Simulation summary

gaseous PbEt | ωB97M-V//PBE0-D3(BJ) | ground-state spin multiplicity 2
diamond cubic elemental silicon [Fd-3m, no. 227], substitutional Zn impurity adjacent to a substitutional Sb impurity, charge 0, spin 1/2, about Cs symmetry, nucleus: Si with 4 Si at 2.36 to 2.37 Å, 2.36 Å from the atom with the most spin, mean of 2 alike | r2SCAN on HSE06 geometries (remark: probably depends on the cell's size; the isotropic part lacks core polarization) | isotropic hyperfine interaction with the ²⁹Si nucleus -8.23 MHz | axial spin-dipolar term b of the ²⁹Si A-tensor (A∥ = a_iso + 2b) -4.27 MHz
gas-phase dissociative ionization e⁻ + TaCl4(OtBu) → TaCl3(OtBu) + Cl⁺ + 2 e⁻ | ωB97M-V//ωB97X-D3(BJ) (remark: not checked against measurements) | thermochemical reaction threshold ΔE(0 K) 16.85 eV
RP-phase Sr2TiO4, (001) film clamped to the lattice of SrRuO3, space group I4/mmm, the ideal Ruddlesden-Popper cell's axes a ≤ b | DFT (LDA) (remark: the same calculation in r2SCAN+rVV10 missed its lab check; r2SCAN+rVV10 missed a lab check of how strain shifts anatase's soft mode) | frequency of the soft mode polarized along a 114 cm-1 | frequency of the soft mode polarized along b 114 cm-1 | soft phonon frequency for polarization along c 224 cm-1 | proportion of the ionic dielectric response along a arising from the soft phonon 0.84 | proportion of the ionic dielectric response along b arising from the soft phonon 0.84 | Δε_soft/ε_ion along c 0.31
a free-standing (001) film of 6 cation layers cut from polar orthorhombic (Pca21) HfO2, polar axis c, 1×2 cell, with 2 × (OH⁻ added on the positive face and H⁺ added on the negative face), doped with 1 Be for Hf and 1 O vacancy per 52 Å² cell, dopants in the outermost cation layer at the polarization's positive face | r2SCAN+rVV10 (remark: this method missed its lab check; includes a lasting rearrangement of the host; the doped film is only metastable with the dopants in the middle) | segregation energy from the film's middle (negative if favorable) -1.371 eV per Be
benzotriazole adsorbed on bare W(110), coverage 0.88 per nm², intact | vdW-DF2 (remark: the same calculation in r2SCAN+rVV10 missed its lab check) | Ead (negative values indicate attraction to the surface) -1.42 eV
amorphous In-Ga-Zn-O (In:Ga:Zn = 4:2:3), Ga atom (with a share of the trapped electrons; neighbours O at 1.88, 1.89 and 1.95 Å; nearest metal Ga at 2.77 Å; 1.53 Å from the defect) at an O vacancy (charge 0; the missing O was bonded to 2 In and 2 Ga; nearest metals Ga at 1.5 Å, Ga at 1.9 Å, In at 2.4 Å, In at 2.5 Å and Zn at 3.5 Å) | DFT-r2SCAN (remark: not checked against measurements; a learned potential made the glass; it may ionize in a larger cell; with the core hole its sign may differ) | ΔEB(Ga 1s, initial state) with respect to the pristine-film Ga average 0.22 eV | Ga 1s binding energy shift without final-state effects, relative to the same atom in the absence of the defect 0.09 eV
the aqueous cleavage of the Si-C bond of Si(CH2SiH3)F2-CH2SiH3 (a cluster model of SiC or SiCO) by OH⁻, 3 further explicit waters, etchant at 1 mol/L, associative path | PBE0-D3(BJ)/SMD//B3LYP-D4 (remark: this method missed its lab check) | ΔGRC relative to isolated reactants (T = 25 °C) 31.3 kJ mol⁻¹ | activation free energy ΔG‡ from the isolated reactants to TS1 at 25 °C (H transfer with formation of the Si-O bond) 48.0 kJ mol⁻¹ | Gibbs free energy change for forming the intermediate adduct from the separated reactants at 25 °C -14.6 kJ mol⁻¹ | Gibbs free energy change ΔG on going from the separated reactants to the second TS (Si–C scission and hydrogen transfer) at 25 °C 99.8 kJ mol⁻¹ | Gibbs free energy change from the separated reactants to the product complex at 25 °C -96.6 kJ mol⁻¹
clean TiN(100) surface, reaction [C2H5O]* + MoOCl4 → Cl* + [C2H5O]MoOCl3 at a full inhibitor layer of ethanol (bound by EtOH → C2H5O* + ½ H2; 6.7 per nm²), 1.78 nm² periodic slab, gas held at 10 Pa | transition-state theory on r2SCAN+rVV10 (remark: not checked against measurements; each molecule is taken to wait as the bound ion; from a constrained structure, not a true saddle; the adsorbed precursor is ionized, so this holds only at about one per cell; with estimated vibrations) | log10 of the net rate per site in s⁻¹ at 250 °C, ignoring competing reactions -7.3 | log10 of the net rate per site in s⁻¹ at 400 °C, ignoring competing reactions -3.7 | log10 of the net rate per site in s⁻¹ at 550 °C, ignoring competing reactions -3.1
Si3H8 adsorbed on Si-terminated TaSi2(10-12) precovered with 6.5 I per nm², slab area 1.53 × 10⁻¹⁴ cm² per cell | optB88-vdW//rev-vdW-DF2 (remark: the search may have missed a lower arrangement of the layer; a rough estimate, and no saddle) | E_pen through the adlayer (relative to the gas phase) 1.39 eV
elementary step Ta(CH3O)3(NH2)* → Ta(CH3OH)(CH3O)2(NH)* on the N termination of ε-TaN(10-11) | harmonic transition-state theory on rev-vdW-DF2 (remark: this method missed its lab check on barriers) | log10(k1/s⁻¹), forward step, T = 200 °C 2.8 | log10(k1/s⁻¹), forward step, T = 300 °C 4.7 | log10(k1/s⁻¹), forward step, T = 400 °C 6.0 | common logarithm of the rate constant of the back reaction in s⁻¹ at 300 °C 10.5
aqueous cleavage of the Si-N bond of Si(NHSiH3)2(OH)-NHSiH3 (a cluster model of silicon nitride) by water (helped by NH4⁺), associative pathway, 3 additional explicit waters, etchant concentration 1 mol/L | PBE0-D3(BJ)/SMD//B3LYP-D4 (remark: this method missed its lab check; ωB97M-V's Si-N barriers are far below those from measured etch rates) | Gibbs energy of activation at 25 °C taken as the largest increase from the reactants or any preceding minimum 89.2 kJ mol⁻¹ | log₁₀(k_TST/s⁻¹) per bond (25 °C, [etchant] = 1 M) -2.8
MoP [P-6m2], free-standing 0.58 nm diameter [2-1-10] nanowire, 6 atoms per repeat, as Mo3P3 | DFT-r2SCAN (remark: this method missed its lab check on elements' work functions; magnetic here, unlike the bulk, perhaps spuriously) | Φ 4.27 eV
Ni adatom on a freestanding 1T-phase PtS2 monolayer | rev-vdW-DF2 (remark: the same atoms are lower as another defect; such values missed their lab check) | trap level Et − Ev (1+/0) 0.29 eV | donor ionization energy (1+/0) 1.47 eV | ε(+1/0) vs. vacuum -6.27 eV | acceptor ionization energy (0/1-) 1.91 eV | trap depth Ec − Et (0/1-) -0.15 eV | ε(0/-1) vs. vacuum -4.65 eV
pair of neutral Ar atoms in vacuum, lowest electronic state found, unrestricted calculation | scalar-relativistic LDA (remark: unlike r2SCAN's) | number of excess majority-spin electrons at a distance of 1 Å 0.00 | number of excess majority-spin electrons at a distance of 1.4 Å 0.00
amorphous In-Ga-Zn oxide (In:Ga:Zn = 1:3:2), O atom (bonded to 2 In and 1 Zn; 3.00 Å from the defect) at an O vacancy (charge +2; the missing O was bonded to 1 In, 1 Ga and 2 Zn; nearest metals In at 2.4 Å, Zn at 2.5 Å, Zn at 2.8 Å, Ga at 3.0 Å and Ga at 3.3 Å) | HSE06 on r2SCAN geometries (remark: such values missed their lab check; a learned potential made the glass) | oxygen-17 quadrupolar coupling C_Q -5.29 MHz
beta-trisilicon tetranitride [P63/m, no. 176], interstitial O adjacent to interstitial H, net spin moment: 1 μB for charge -2, 0 μB for charge -3, metastable defect configuration for charge -2 | DFT-r2SCAN (remark: one charge is never the lowest (negative U); the pair isn't bound at some charges; such energies were too low in their lab check) | vertical emission energy for radiative electron capture at charge state -2 1.25 eV | vertical electron photoionization energy of the defect in charge state -3 3.86 eV | vertical emission energy for radiative capture of a hole by the defect in charge state -3 1.13 eV | vertical excitation energy from the VBM to the defect level, initial charge state -2 3.73 eV
the gas-phase reaction Ir(allyl)(C2H4)2 → Ir(allyl)(C2H4) + C2H4 | ωB97M(2)//PBE0-D3(BJ) (remark: not checked against measurements) | ΔH_diss(298 K) of the bond 167.3 kJ mol⁻¹
self-trapped hole center in the peroxide configuration (q = +2) in a-InGaZnO4 (quench rate 3 K ps⁻¹), on atoms within a few Å of an O site at the top of the valence band, originally bonded to Ga at 1.86 Å, Zn at 1.88 Å, In at 2.10 Å, Zn at 2.15 Å | DFT-HSE06 (remark: a learned potential made the glass; not checked against measurements, and a related check on crystals missed; one site in one model) | trap depth Ec − Et (2+/0) 1.54 eV | trap level Et − Ev (2+/0) 1.05 eV
amorphous In-Ga-Zn-O (In:Ga:Zn = 4:1:1), O atom (bonded to 2 In and 1 Ga at 1.84 to 2.32 Å), non-defective cell, melt-quench realization 4 | r2SCAN with semicore states (remark: such values missed their lab check; a learned potential made the glass; the sign means little, as η is near 1) | oxygen-17 quadrupolar coupling C_Q 3.27 MHz
magnesium-doped ZrO2 in the polar Pca2_1 phase, Mg on 3.12% of cation sites with compensating V_O on 1.56% of O sites, film orientation (111), 0% biaxial strain, Zr31MgO63 simulation cell, one quasi-random structure | r2SCAN+rVV10 | crystal volume per cation-sublattice site 33.93 Å3 | mean polar shift of the anions from ideal fluorite positions 0.273 Å | mean in-plane stress (tensile positive) 0.3 GPa
yttrium tungsten boride (Y3WB7) [Cmcm, no. 63], r2SCAN-optimized geometry with lattice parameters a < c < b | DFT-HSE06 | areal ballistic conductance for transport normal to the (001) plane 0.0845 ×10¹⁵ S/m² | areal ballistic conductance for transport normal to the (100) plane 0.113 ×10¹⁵ S/m² | areal ballistic conductance for transport normal to the (010) plane 0.0843 ×10¹⁵ S/m² | areal ballistic conductance for transport normal to the (110) plane 0.113 ×10¹⁵ S/m² | areal ballistic conductance for transport normal to the (101) plane 0.112 ×10¹⁵ S/m² | areal ballistic conductance for transport normal to the (011) plane 0.0865 ×10¹⁵ S/m²
clean Si(001)-(2×1) capped with a single atomic layer of Ge, reaction N (adatom) + Ge (top layer) → N (top layer) + Ge (adatom) (an adatom's exchange into the top layer), slab model with a 2.36 nm² lateral cell | RPBE//r2SCAN+rVV10 (remark: not checked against measurements) | reaction energy ΔE -0.82 eV | reaction energy for forming the product at the most favourable site found -0.97 eV
Ti [P63/mmc], Sb on Ti's site at the I2 stacking fault on (0001) | DFT-r2SCAN | nearest-neighbor distance of Sb on the site nearest the fault plane 2.919 Å | nearest-neighbor distance of Sb far from the fault 2.906 Å | relaxation volume Ω_rel in the bulk-like region distant from the fault 2.5 Å3
Σ33 (225)[1-10] symmetric tilt grain boundary in fcc Au | PBEsol + Landauer transport (remark: the same calculation in r2SCAN missed its lab check; may include another fault beside the boundary; a lower structure may exist; may depend on the cell's size; the boundary changed form in its last relaxation) | specific resistance 0.150 fΩ m² | average probability of electron reflection 11.6 % | area-normalized Landauer conductance 0.7715 ×10¹⁵ S/m²
interstitial Cl in amorphous In-Ga oxide (In:Ga = 1:1), at a site where it rests at charge -1 as a chloride ion, with Cl bonded to In at 2.47 Å, In at 2.80 Å, Fermi level at the conduction band minimum, against ½Cl2 | HISS (remark: a learned potential made the glass; not checked against measurements; one site in one model; includes a lasting rearrangement of the glass) | formation energy in charge state -1 -0.61 eV
pristine Cu(111), Ge atom (bonded to 3 Cu of the surface) of reacted GeCl2 (split into Ge (on Cu) and 2 × Cl (on Cu)), surface coverage 1.14 nm⁻² | r2SCAN on r2SCAN+rVV10 geometries (remark: other products may be lower) | atoms-in-molecules (AIM) charge on Ge in the ground state 0.19 e | QTAIM charge of Ge in the presence of the core hole, including the hole's charge -0.13 e | extra electrons in the adsorbate's Bader volumes with the core hole relative to the ground state (overestimate of charge transfer) 1.31
W on an inner site of N in free-standing monolayer WSi2N4 | DFT-HSE06 (remark: not checked against measurements) | formation energy when neutral (from bcc W and N2 gas) 8.45 eV
trimolybdenum silicide [Pm-3n, no. 223], isolated [100] nanowire with a diameter of 0.48 nm, made, Mo4Si2 per period, 6 atoms in total | DFT-r2SCAN (remark: not checked against measurements) | excess energy with respect to bulk at 0 K with diamond-cubic silicon as the reference for surplus atoms 1.814 eV/atom | surface energy per nominal area at 0 K (excess atoms referenced to diamond-cubic Si) 2.38 J/m2
gas-phase reaction HfCl4(NH3) → HfCl4 + NH3 | a collision-limit estimate on ωB97M(2)//PBE0-D3(BJ) (remark: not checked against measurements) | upper bound on log10(k∞/s⁻¹) at 200 °C 6.3 | upper bound on log10(k∞/s⁻¹) at 300 °C 8.1 | upper bound on log10(k∞/s⁻¹) at 400 °C 9.4
a-SiO2 (4.1 OH/nm²), reaction O-H* + Si2H6 → O-SiH2(SiH3)* + H2 (first ligand exchange), simulation box cross-sectional area: 1.45 nm2 | rev-vdW-DF2//r2SCAN+rVV10 (remark: not checked against measurements; one patch of a glass that a learned potential made) | energy of adsorption of the unreacted species (exothermic taken as negative) -0.55 eV | reaction energy after byproduct desorption, relative to the separated reactants -1.02 eV | reaction energy ΔE at the best site sampled, with reactants and products at infinite separation -1.04 eV | ΔE (separated reactants → adsorbed products, before desorption) -1.06 eV | gaseous product desorption energy 0.05 eV
amorphous In-Ga-Zn-O (In:Ga:Zn = 5:1:6), O atom (bonded to 4 In; 3.18 Å from the defect) at an O vacancy (charge +2; the missing O was bonded to 2 In and 2 Zn; nearest metals In at 2.5 Å, Zn at 2.6 Å, Zn at 2.6 Å, Zn at 2.6 Å and In at 2.7 Å) | DFT-r2SCAN (remark: not checked against measurements; a learned potential made the glass; without the cell's charged background, about 0.2 eV higher per unit of positive charge; with the core hole its sign may differ) | ΔEB(O 1s, initial state) with respect to the pristine-film O average 0.01 eV | O 1s binding energy shift without final-state effects, relative to the same atom in the absence of the defect 0.04 eV